Crystal & Case & Functional & Remark & Nuclear quadrupole coupling constant C_Q of ¹⁷O [MHz] \\
\hline
low-density amorphous InGaZnO₄ (5.24 g/cm³) & O atom (bonded to 1 In and 2 Ga; 3.67 Å from the defect) at an O vacancy (charge 0; the missing O was bonded to 2 Ga and 1 Zn; nearest metals Zn at 1.4 Å, Ga at 1.7 Å, Ga at 2.8 Å, Ga at 3.6 Å and In at 3.7 Å) & LAK on r2SCAN geometries & such values missed their lab check; a learned potential made the glass & 4.27 \\